Crystal, Space group, Method, Incompressibility [GPa]
CaPb2S3, No. 71, r²SCAN+rVV10, 61
Mg2CdTeSe2, Imm2, r2SCAN, 45
PbCu4Au3O12, No. 3, r2SCAN, 134
Ag3TaS4, P-43m, r2SCAN, 55